First-principles data

crystal; space group; system; observed; functional; result
Sn3SrTe4; P4/mmm; -; -; an independent-particle absorption spectrum (r2SCAN+rVV10, shifted to HSE06's gap); "calculated energy of the absorption threshold above the fundamental gap 0.16 eV; Δn(589 nm) 1.237; refractive index at 589 nm 3.27"
Ti3PtN2; P6_3/mmc; -; -; DFT-r2SCAN; B_0 246 GPa
β-RuP4; P-1; -; -; DFT-r2SCAN; total magnetic moment per atom 0.00 μ_B/atom
Ni3Pr2Ge5(021); Ibam; non-spin-polarized; -; DFT-r2SCAN; WF 4.01 eV
C14 Co3Mo2Si; -; -; -; r2SCAN+rVV10; "width of the energy window where the principal components of Re ε differ in sign 0.00 eV; chroma C* 2; L* colour parameter 83; CIELAB red–green component -1; b* (yellowness/blueness) 1; smallest principal plasma frequency ħω_p 2.82 eV"
YNi5B2; Immm; (130) surface, no spin; -; DFT-r2SCAN; specific surface energy 2.15 J m⁻²
Hg(OH)F (mercury hydroxyfluoride); P2_12_12_1; -; -; DFT-HSE06; calculated E_g 2.74 eV
PdSbAs; P2_13; -; -; r2SCAN+rVV10; calculated E_g 0.00 eV
Zr4ON3; Pm-3m; -; -; optB86b-vdW; volume per atom 11.9 Å3/atom
Y3Zr2N4; C2/m; (101) surface; -; DFT-r2SCAN; WF 2.26 eV
Bi5MnNd3; P6_3/mcm; -; -; r2SCAN+rVV10; E_f -0.74 eV atom⁻¹
Sc4GeTe3; Cmmm; -; -; r2SCAN+rVV10; volume per atom 24.2 Å3/atom
Ge2Te3; P-31m; -; -; HSEsol; volume per atom 28.5 Å3/atom
Ti8CN3; Cmmm; -; -; DFT-r2SCAN; "shear elastic modulus 131 GPa; modulus of elasticity in tension 325 GPa"
ordered Mg0.75Zn0.25Se; Pmn2_1; temperature: 300; -; DFT-r2SCAN; "largest principal value of the r2SCAN BTE lattice thermal conductivity tensor at 300 K 12.43 W m-1 K-1; direction-averaged phonon thermal conductivity of the isotopically pure crystal at 300 K from the Boltzmann transport equation with r2SCAN 12.94 W m-1 K-1; 4ph share of heat-carrying phonon scattering at T = 300 K in r2SCAN 15.3 %; phonon mean-free-path at a normalised accumulated thermal conductivity of 0.5 at 300 K (Peierls–Boltzmann equation, r²SCAN) 120.9 nm; lattice thermal conductivity along the a axis at 300 K from the Boltzmann transport equation with r2SCAN 12.14 W m-1 K-1; lattice thermal conductivity along the b axis at 300 K (BTE, r2SCAN) 12.17 W m-1 K-1"
SnRb4O4; P-1; -; -; ensemble Monte Carlo (on r2SCAN's valleys corrected by HSE06); "peak electron drift velocity at 600 K 1.057 10⁷ cm/s; field required for 90% of maximum electron velocity at 600 K 520 kV/cm; longitudinal electron mobility (∥ E, Monte Carlo, 600 K) 18 cm2/V·s; mean electron energy ⟨E⟩ (F = 100 kV/cm, T = 600 K) 0.085 eV; electron ⟨v⟩ over the first 50 nm travelled at F = 100 kV/cm and T = 600 K 0.18 10⁷ cm/s; v_drift (electrons, F = 100 kV/cm, T = 600 K) 0.18 10⁷ cm/s"
Ta2Si (ditantalum silicide); Pnma; (210) facet; -; DFT-r2SCAN; WF 4.50 eV
orthorhombic lutetium orthoaluminate; -; -; thermal conductivity = 11 W/(m K) (perovskite, single crystal, undoped, approximate literature average); Boltzmann equation in r2SCAN; "Wigner coherence term as a fraction of the total lattice thermal conductivity at 300 K (r2SCAN, Boltzmann transport) 4.64 %; κ_L,max/κ_L,min at 300 K (r2SCAN, BTE) 1.12; lowest directional κ_L at 300 K (r2SCAN) 10.35 W m-1 K-1; average phonon linewidth-to-frequency ratio at 300 K from the Boltzmann transport equation with r2SCAN 1.39 %; r2SCAN BTE lattice thermal conductivity at 300 K, averaged over x, y and z 11.14 W m-1 K-1"
Zr6CO2; P-31m; -; -; DFT-r2SCAN; B_0 166 GPa
BeCs2O2; P2_1/c; -; -; DFT-r2SCAN; volume per atom 22.3 Å3/atom
lithium niobite (LiNbO2); -; -; -; r2SCANh; low-frequency dielectric constant 14.5
BiAlB2O6; C2; -; -; PBE0; "high-frequency dielectric constant 2.73; frequency of the lowest Γ-point optical mode 111 cm^-1; highest Γ-point phonon frequency including LO–TO splitting 1519 cm^-1"
ordered CaTe0.5S0.5; R3m; -; -; r2SCAN+rVV10; "density ρ 2.73 g/cc; energy relative to competing phases 384 meV/atom; E_coh 4.32 eV atom⁻¹"
NbBi2Ba3O9(31-2); C2/m; -; -; r2SCAN+rVV10; specific surface energy 0.84 J m⁻²
BiNbO4; P-1; -; -; DD-RSH-CAM with spin-orbit coupling; calculated excess of the smallest direct bandgap over the fundamental bandgap at the DD-RSH-CAM level 0.03 eV
CuGa3As2Te2; P-4m2; -; -; DFT-r2SCAN; "lattice thermal conductivity along the a axis at 300 K from the Boltzmann transport equation with r2SCAN 15.29 W m-1 K-1; lattice thermal conductivity along the b axis at 300 K (BTE, r2SCAN) 15.29 W m-1 K-1; c-axis κ_lat at 300 K from first-principles Boltzmann transport (r²SCAN) 9.42 W m-1 K-1; phonon mean-free-path at a normalised accumulated thermal conductivity of 0.5 at 300 K (Peierls–Boltzmann equation, r²SCAN) 98.0 nm; direction-averaged phonon thermal conductivity of the isotopically pure crystal at 300 K from the Boltzmann transport equation with r2SCAN 13.69 W m-1 K-1; 4-phonon to total scattering rate ratio for heat-carrying modes (phonon BTE, r2SCAN, 300 K) 11.8 %"
Tb2Te3 (terbium sesquitelluride); Fddd; -; -; DFT-r2SCAN; volume per atom 35.6 Å3/atom
Hf2AsTe2; R-3m; -; -; DFT-PBEsol; B_0 41 GPa
Zn3Rh2; I4/mmm; -; -; DFT-r2SCAN; volume per atom 13.4 Å3/atom
Ga5As3Te3; Cm; -; -; DFT-HSE06; calculated E_g 0.86 eV
CuV2; P2_1/m; gap: HSE06, wavelength: 365, period: 100, width: 30, height: 150; -; r2SCAN, with independent particles; "film refractive index at 365 nm 2.82; k_film(365 nm) 3.49"
BeMgS2; I-42d; -; -; DFT-HSE06; total magnetic moment per atom 0.00 μ_B/atom